Q: What does r2SCAN+rVV10 give for a single Co adatom on Al(111) with Si in a quarter of its top layer (remark: the added element's arrangement is assumed)?
A: The distance to the nearest Al atom (at the easiest hop's saddle) is 2.39 Å, the height above the clean surface's outermost atom (at the easiest hop's saddle) is 1.70 Å and the magnitude of its Hirshfeld spin moment (at the easiest hop's saddle) is 1.89 μB.